DFT results

Within DD-PBE0 on HSE06 geometries, a vanadium interstitial defect in Si (charge 0, spin 5/2, about Td symmetry, nucleus: Si with 4 Si at 2.31 to 2.35 Å, 4.8 Å from the atom with the most spin, mean of 4 alike) (remark: the ground state is unsure; the isotropic part lacks core polarization) is found to have an isotropic ²⁹Si hyperfine coupling a of -3.35 MHz and an axial ²⁹Si hyperfine coupling b (A∥ = a + 2b) of -0.13 MHz.